Within transition-state theory on r²SCAN+rVV10, the reaction Si2H6(g) + H* → Si2H5* + H2(g) (exchange with a surface group; the molecule's Si atom gives one of its own H atoms to the leaving group, and takes the surface's) at a surface Si atom that is rebonded to a step on H-terminated Si(001)-(2×1) stepped surface whose SB step edges are rebonded (4.73 nm² cell) (remark: not checked against measurements) is found to have a log10 of the rate of crossing the barrier in s⁻¹ (from the gas at 1 Torr, per free site, 400 °C) of -9.7, a log10 of the rate of crossing the barrier in s⁻¹ (from the gas at 1 Torr, per free site, 600 °C) of -6.6, a log10 of the rate of crossing the barrier in s⁻¹ (from the gas at 1 Torr, per free site, 800 °C) of -4.5, a log10 of the rate of crossing the barrier in s⁻¹ (from the gas at 1 Torr, per free site, 1000 °C) of -3.1, a log10 of the rate constant of crossing the barrier in s⁻¹ (from the adsorbed state, 400 °C) of -1.7 and a log10 of the rate constant of crossing the barrier in s⁻¹ (from the adsorbed state, 600 °C) of 1.8.